Simulation summary

DFT-r2SCAN gives CoMo2NiPt3 (space group Cm) a theoretical density of 15.11 g/cm^3, an E_compound − E_competing phases of 101 meV/atom, an E_coh of 5.56 eV per atom and a density of states at the Fermi level of 0.71 per eV per atom.

DFT-r2SCAN predicts that Mg3S5Sr2 (space group Pnnm) has an enthalpy of formation of -1.82 eV per atom.

r²SCAN+rVV10 gives K3Mg3Co5Ir4O24 (space group P312) (remark: the magnetic order is undecided) a maximum local magnetic moment of 1.03 Bohr magnetons, a Js of 0.25 T and an energetic preference for ferromagnetism over the lowest-lying alternative ordering of 0.0 meV per magnetic atom.

DFT-r2SCAN predicts that InN4Y3 (space group P2/c) has an enthalpy of formation of -1.44 eV per atom.

DFT-r2SCAN predicts that Ga2N4NiZr (space group Pmmm) (remark: the magnetic order is undecided) has a maximum local magnetic moment of 0.79 Bohr magnetons, a Js of 0.07 T and a magnitude of the spin polarisation P at the Fermi energy of 43 %.

DFT-HSE06 predicts that Ba2S6SrTi2 (space group I4/mmm) has a net magnetization of 0.00 μ_B/atom.

DFT-r2SCAN predicts that a (10-14)-oriented surface of C3Ti2W3 (space group R-3m) has a workfunction of 4.13 eV.

r²SCAN+U gives F5Fe3O2 (space group P2_1/c) a maximum local magnetic moment of 4.00 Bohr magnetons and an energetic preference for ferromagnetism over the lowest-lying alternative ordering of -176 meV per magnetic atom.

DFT-r2SCAN predicts that As4Be4Sn5 (space group F-43m) has a volume per atom of 76.3 A^3/atom.

DFT-r2SCAN gives SrW3 (space group P-3m1) a volume per atom of 26.9 A^3/atom.

DFT-r2SCAN predicts that CoH4Na (space group Cmcm) has a rigidity modulus of 32 GPa and a Young's modulus of elasticity of 78 GPa.

r²SCAN+U gives Mg4MnNi2O8 (space group Pmmn) a theoretical density of 4.52 g/cm^3.

DFT-r2SCAN gives a (12-1)-oriented surface of MnPd (space group P2_1/c) a workfunction of 4.33 eV.

DFT-r2SCAN gives a (0001)-oriented surface of AuRb (space group P6_3/mmc) an ionisation energy of 1.94 eV.

DFT-r2SCAN gives Li5NbO4 (space group P2/c) a calculated VBM–CBM gap of 0.00 eV.

DFT-r2SCAN predicts that AgCs2FKNO4 (space group P3) (NM calculation) has a theoretical density of 4.10 g/cm^3 and an E_coh of 3.51 eV per atom.